{"formula": "AgBr3", "sg": "R-3m, rhombohedral", "xc": "DFT (PBEsol)", "heat of formation [eV per atom]": -0.31}
{"formula": "ordered In0.2Al0.8P0.2As0.8", "sg": "R3m, rhombohedral", "xc": "DFT (PBEsol)", "wavenumber of the lowest-lying optical phonon at the Brillouin zone centre (negative if imaginary) [cm^-1]": 38.03}